{"formula": "gaseous C2H3Cl", "case": "name: chloroethylene", "xc": "G0W0@ωB97X-D3(BJ)//ωB97X-D3(BJ)", "remark": "not checked against measurements", "binding energy of occupied level 8 (counted from the highest, with levels of like energy grouped) [eV]": 24.1, "binding energy of occupied level 9 (counted from the highest, with levels of like energy grouped) [eV]": 27.1}
{"formula": "zinc-blende InP", "case": "P–Cd defect pair (P_In–Cd_In), charge -1, atom: Cd with 4 P at 2.53 to 2.63 Å, part of the defect", "xc": "PBEsol ΔSCF on r²SCAN geometries", "remark": "such values missed their lab check, which had only other elements; one k-point can split like atoms by about 0.3 eV", "core-level Cd 3d binding-energy shift (relative to Cd on In's site at charge -1) [eV]": 0.15}
{"formula": "the gas-phase protolysis VOCl3 + (CH3)3CNH2 → VO((CH3)3CNH)Cl2 + HCl", "xc": "r²SCAN-D4//ωB97X-D3(BJ)", "remark": "the same calculation in ωB97M-V missed its lab check on transition metals' reaction enthalpies", "reaction enthalpy at 298 K [kJ/mol]": 0.6}
{"formula": "cleavage of the SiF2-Si backbond by NH2O⁻ in water on an edge of the H-capped Si10 cage model of Si(100)", "case": "plus 3 explicit H2O, etchant conc. 1 M, proceeding associatively", "xc": "LC-ωPBE-D3(BJ)/SMD//B3LYP-D4", "remark": "this method missed its lab check", "Gibbs energy of the first intermediate relative to the separated reactants (adduct, 25 °C) [kJ/mol]": -45.1, "Gibbs energy of the second transition state relative to the separated reactants (Si-O forms, 25 °C) [kJ/mol]": -9.3, "Gibbs energy of the second intermediate relative to the separated reactants (adduct, 25 °C) [kJ/mol]": -16.7, "Gibbs energy of the third intermediate relative to the separated reactants (adduct, 25 °C) [kJ/mol]": -37.3, "Gibbs energy of the fourth intermediate relative to the separated reactants (with the bond broken and a new group on the center, 25 °C) [kJ/mol]": -34.0, "Gibbs energy of the fifth transition state relative to the separated reactants (H transfer, 25 °C) [kJ/mol]": -32.9}
{"formula": "reaction Al(CH3)2Cl* → Al(CH3)2* + Cl* on Al-terminated θ-CuAl2(001) precovered with 1.1 iPr-amd per nm²", "case": "1.83 nm² cell, iPr-amd: N,N'-diisopropylacetamidinate", "xc": "optB88-vdW//rev-vdW-DF2", "remark": "the same calculation in rev-vdW-DF2 missed its lab check on clean surfaces' barriers; the clean surface's cell may differ in width", "energy of the transition state less that on the clean surface, both relative to the gas [eV]": -0.30}
{"formula": "tetragonal SrTiO3", "sg": "I4/mcm", "case": "Cr on Ti's site, charge 0, spin 1, about C1 symmetry, nucleus: Cr with 6 O at 1.80 to 2.01 Å, part of the defect and with the most spin", "xc": "DD-PBE0 on HSE06 geometries", "remark": "transition-metal guests' couplings missed their lab check; some of the distortion may be the host's own; the orbital term is left out, and may be large", "isotropic ⁵³Cr hyperfine coupling a [MHz]": 28.6, "axial ⁵³Cr hyperfine coupling b (A∥ = a + 2b) [MHz]": -12.9}
{"formula": "isolated W_ad on Mo(110) (biaxial tension, ε = 1.5%)", "xc": "GGA-PBEsol", "remark": "not checked against measurements", "hopping diffusion barrier in the easiest direction [eV]": 0.727}
{"formula": "Si2N2O", "sg": "Cmc21", "case": "C on N's site next to N on O's site, charge -1, spin 1/2, about C1 symmetry, nucleus: C with 3 Si at 1.79 to 1.82 Å, part of the defect and with the most spin", "xc": "r²SCAN on HSE06 geometries", "net spin on the atom (in its Voronoi cell) [electrons]": 0.731}
{"formula": "one-layer-thick 2D WS2", "case": "one impact of a neutral 25 eV Ar atom, incident along the normal, aimed at a point 0.1 Å from the highest W atom, on a line that passes 1.77 Å from S at the top and 1.80 Å from S at the top, slab at 0 K, at the moment of the greatest force on the projectile", "xc": "r²SCAN+rVV10 on r²SCAN geometries", "remark": "not checked against measurements; one trajectory, not a mean", "potential energy (relative to the slab at rest and the projectile far away) [eV]": 18.16}
{"formula": "hexagonal La2O3", "sg": "P-3m1", "case": "Ge on La's site next to Ge on La's site, charge -1, spin 1/2, about C1 symmetry, nucleus: Ge with 3 O at 1.93 to 1.97 Å, part of the defect, 4.18 Å from the atom with the most spin", "xc": "HSE", "remark": "this charge is never the stable one; the isotropic part lacks core polarization", "principal ⁷³Ge hyperfine value (smallest in size) [MHz]": -0.21, "principal ⁷³Ge hyperfine value (middle in size) [MHz]": -0.22, "principal ⁷³Ge hyperfine value (largest in size) [MHz]": -0.34}
{"formula": "ScAl3", "sg": "Pm-3m, No. 221", "case": "randomly distributed substitutional Si on Al sites, mean over directions with stationary atoms, defect-to-lattice-site ratio 12.0:100, or 16% of the aluminum positions", "xc": "LDA + Kubo-Greenwood on PBEsol geometries", "residual resistivity [μΩ cm]": 20.5, "residual resistivity per defect concentration [μΩ cm per % of sites]": 1.7}
{"formula": "Sb on Nb's site in amorphous NbN", "case": "mean over sites", "xc": "r²SCAN", "remark": "a learned potential made the glass", "Bader charge of Sb [e]": 0.39, "Bader volume of Sb [Å³]": 19.1, "magnetic moment of Sb [μB]": 0, "distance from Sb to its nearest atom [Å]": 2.25}
{"formula": "wurtzite AlN", "case": "Pt on the Al site, charge -2, spin 1/2, about C1 symmetry, nucleus: N with 4 Al at 1.88 to 1.91 Å, 3.21 Å from the atom with the most spin", "xc": "r²SCAN on HSE06 geometries", "remark": "in a test radical the isotropic part was over 25% off the all-electron value", "isotropic ¹⁴N hyperfine coupling a [MHz]": 7.78, "axial ¹⁴N hyperfine coupling b (A∥ = a + 2b) [MHz]": 1.13}
{"formula": "amorphous In-Ga-Zn oxide (In:Ga:Zn = 1:2:1)", "case": "O atom (bonded to 1 In, 1 Ga and 2 Zn; 3.31 Å from the defect) at interstitial H (charge -1; as a hydroxyl; nearest metals Ga at 2.5 Å, In at 2.7 Å, In at 3.0 Å, Ga at 3.1 Å and Zn at 3.1 Å)", "xc": "LAK on r²SCAN geometries", "remark": "such values missed their lab check; a learned potential made the glass; it may ionize in a larger cell; metals trap two of the electrons, and in HSE06 such forms are almost never as stable as charge +1", "quadrupole coupling C_Q of ¹⁷O [MHz]": 0.80}
{"formula": "cubic Y2O3", "case": "Al–Al defect pair (Al_Y–Al_Y), charge 0, on the Y site with 6 O at 2.25 to 2.33 Å and the Y site with 6 O at 2.28 Å, atom: Al with 4 O at 1.82 to 1.89 Å, part of the defect", "xc": "HSE06 ΔSCF on r²SCAN geometries", "remark": "such values missed their lab check, which had only other elements", "core-level Al 2p binding-energy shift (relative to Al on Y's site at charge 0) [eV]": -0.37}
{"formula": "6-fold site of α-AlF3(01-12)", "case": "reaction Al(C2H5)* + 2 F* → Al vacancy + AlF2(C2H5)(g) at a top Al atom (originally bonded to 6 F), A = 1.92 nm² per surface cell", "xc": "ωB97M-V//r²SCAN+rVV10", "remark": "not checked against measurements", "desorption energy of the etch product [eV]": 5.22}